Calculated properties

Q: What does PBE+D4 give for In₃GaSe₃S (P3m1, trigonal)?
A: The theoretical direct band gap is 0.465 eV.

Q: What does DFT-PBEsol give for Sr₂Hf₂O₅Te (I422, tetragonal) (at p = 2 GPa)?
A: The theoretical direct band gap is 1.762 eV.